First-principles data

ZrPbTeSe6 [Cm] was studied in MACE-MPA-0 (machine-learned potential) (remark: doubtful: the cell and its end members may not have kept one structure), where its energy of mixing from Pb2TeSe6 and Zr2TeSe6 in the C2/m structure equals 37.19 meV/atom.